Calculated properties

When diffusion of Zn along the Mo(110)–β-Si3N4(0001) coincidence boundary (matched at 15:2 surface cells, rotated by 19.5°, Si3N4 strained by 3.6% and 1.5%) is calculated with DFT-r2SCAN (remark: this method missed its lab check; an idealized interface), the migration barrier of the pair of substitutional Zn and a vacancy on Mo sites (along [-111]) is 2.86 eV, the migration barrier of the pair of substitutional Zn and a vacancy on Mo sites (along [1-12]) is 2.86 eV, the migration barrier of the Zn interstitial or interstitialcy (along [-111]) is 3.01 eV and the migration barrier of the Zn interstitial or interstitialcy (along [1-12]) is 3.01 eV.